Simulation summary

| Crystal | System | Functional | Remark | Result |
|---|---|---|---|---|
| an O vacancy in amorphous In-Ga-Zn oxide (In:Ga:Zn = 5:1:6) | 162-atom sample no. 2, Fermi level at the conduction band minimum, against ½O2 | DD-PBE0 | a learned potential made the glass; not checked against measurements | E_form (q = 0, most stable site) 2.20 eV |
| Mo(C2H4)I3(a) → MoI3(a) + C2H4(a) on the molybdenum (110) surface | - | harmonic transition-state theory on optB88-vdW//rev-vdW-DF2 | the same calculation in rev-vdW-DF2 missed its lab check on barriers; the barrier may be far too high, as the path may not begin at the reactant's lowest pose; only an estimate, as no saddle converged | decadic logarithm of the forward rate coefficient in s⁻¹ at 200 °C 7.0; decadic logarithm of the forward rate coefficient in s⁻¹ at 300 °C 8.1; decadic logarithm of the forward rate coefficient in s⁻¹ at 400 °C 8.9 |
| α-cristobalite SiO2(101) with 4.9 single silanols per nm², after replacing 0.6 OH per nm² by F | 1.63 nm² cell | HSE06//r2SCAN+rVV10 | - | valence band maximum of the slab relative to vacuum -9.18 eV; conduction band minimum of the slab relative to vacuum -1.43 eV |
| interstitial O in amorphous InGaZnO4 | at a site where it rests at charge 0 as a peroxide ion, with O bonded to Ga at 1.88 Å, Zn at 1.98 Å, and O bonded to Zn at 2.02 Å, In at 2.45 Å, Fermi level at the conduction band minimum, against ½O2 | HISS | a learned potential made the glass; not checked against measurements, and a related check on crystals missed; a single hole may be bound too weakly; one site in one model; includes a lasting rearrangement of the glass | defect formation energy, q = -1 -0.54 eV |